## m-ZrO2, complex formed by the H interstitial and Nb substituting for Zr, charge +1, spin 1/2, about C1 symmetry, nucleus: Nb with 7 O at 2.05 to 2.21 Å and 1 H at 2.34 Å, part of the defect and with the most spin
PBEsol on HSE06 geometries results
remark: transition-metal guests' couplings missed their lab check; much of the isotropic part may be the PAW potential's error; the PAW potential put a test molecule's isotropic part far off; the orbital term is left out, and may be large
isotropic ⁹³Nb hyperfine coupling a: -139 MHz